Computed values

| Formula | Space group | Functional | Remark | Energy of mixing from LaCuO2 and InCuO2 in the R-3m structure [meV/atom] |
|---|---|---|---|---|
| LaInCu2O4 | P2/m | vdW-DF | doubtful: it includes the strain energy of another functional's geometry | 63.84 |